Li on Ga's site in beta-Ga2O3 (space group C2/m) (charge 0, at a 4-fold site of Ga, Cs symmetry) was studied in HSE06 at r²SCAN's lattice, where its interatomic distance d_Li–O from the defect Li, averaged over 4 adjacent O atoms equals 1.906 Å.